Ag(BF4)Cl (P4/nmm) by r2SCAN → critical temperature for antiferromagnetic order 31 K, molecular-field ordering temperature 51 K, Weiss temperature θW -50 K, energy span of the magnon dispersion 115 meV, maximum spin-wave velocity 69 km/s, lowest spin-wave speed c_min 45 km/s
La2Mg4FeRh (Amm2, No. 38) by r2SCAN → critical temperature for antiferromagnetic order 320 K, molecular-field ordering temperature 483 K, Weiss temperature θW 414 K, energy span of the magnon dispersion 168 meV, maximum spin-wave velocity 20 km/s
BaGd2Mn2O7 (P4_2/mnm, No. 136) by r2SCAN → critical temperature for antiferromagnetic order 353 K, molecular-field ordering temperature 752 K, Weiss temperature θW 155 K, energy span of the magnon dispersion 203 meV, maximum spin-wave velocity 3.1 km/s, lowest spin-wave speed c_min 1.4 km/s
Li2Ni3TeO8 (C2/m, No. 12) by r2SCAN+U (remark: Some of its fitted couplings may be false, so none of these values can be relied on) → critical temperature for antiferromagnetic order 34 K, molecular-field ordering temperature 51 K, Weiss temperature θW 27 K, energy span of the magnon dispersion 34 meV, maximum spin-wave velocity 3.2 km/s, lowest spin-wave speed c_min 2.0 km/s
C4H8MnN2O6 (C2/c, No. 15) by r2SCAN+U+rVV10 → critical temperature for antiferromagnetic order 9.0 K, molecular-field ordering temperature 12 K, Weiss temperature θW -13 K, energy span of the magnon dispersion 1.3 meV, maximum spin-wave velocity 0.72 km/s, lowest spin-wave speed c_min 0.57 km/s
La5Co2Cu2 (Ima2) by r2SCAN → critical temperature for antiferromagnetic order 19 K, molecular-field ordering temperature 44 K, Weiss temperature θW 20 K, energy span of the magnon dispersion 98 meV
CoHPO3·H2O (Pca2_1, No. 29) by r2SCAN+U+rVV10 → critical temperature for antiferromagnetic order 6.0 K, molecular-field ordering temperature 24 K, Weiss temperature θW 13 K, energy span of the magnon dispersion 7.5 meV, maximum spin-wave velocity 0.67 km/s, lowest spin-wave speed c_min 0.12 km/s
CaLa3Co2O8 (Cm, No. 8) by r2SCAN+U → critical temperature for antiferromagnetic order 188 K, molecular-field ordering temperature 484 K, Weiss temperature θW 457 K, energy span of the magnon dispersion 223 meV; vs measured: La1.5Ca0.5CoO4 (alloy): Néel temperature = 52 K (single crystal, neutron scattering)